Computed values

harmonic transition-state theory on RPBE//rev-vdW-DF2 run on the reaction Rh(Me-amd)(CO)2* → Rh(CO)2* + Me-amd* on Rh(111) precovered with 1.9 Me-amd per nm², 1.57 nm² cell, Me-amd: N,N'-dimethylacetamidinate (remark: the saddle has no imaginary mode on a rigid slab; the saddle is mainly another motion than the bond's breaking; may be too fast, as any rise to the separated fragments isn't counted) finished: log10 of the forward rate coefficient in s⁻¹ at 200 °C = 12.4, log10 of the forward rate coefficient in s⁻¹ at 300 °C = 12.5, log10 of the forward rate coefficient in s⁻¹ at 400 °C = 12.5, log10 of the probability of reaction per impinging gas molecule at 300 °C, provided the layer does not block it = -7.9